Computed values

hexagonal GaN, substitutional boron impurity at the nitrogen site (B(N)), +4 charge state, B relaxes to an interstitial-like position next to the vacated site by DFT-r2SCAN => B off-site displacement Δr 3.05 Å